Calculated properties

## H-covered InP(001)-2×2, neutral O atom on P's site, one H on each dimer, 1.39 nm² cell
r²SCAN+rVV10 results
remark: a structure isn't fully relaxed
mean length of the O atom's bonds to the host (in the top atomic layer (a threefold site next to one anion)): 2.10 Å